DFT results

| Formula | Symmetry | Method | ΔR between polarizations at 1550 nm [points] |
|---|---|---|---|
| ScMg2S3 | P-3m1 | r²SCAN+rVV10 | 77 |
| ZnB4N4 | P-3m1 | r²SCAN+rVV10 | 75 |
| TiZrLaBaN4 | P4mm | r²SCAN+rVV10 | 7 |
| KB4N4 | R3m | r²SCAN+rVV10 | 88 |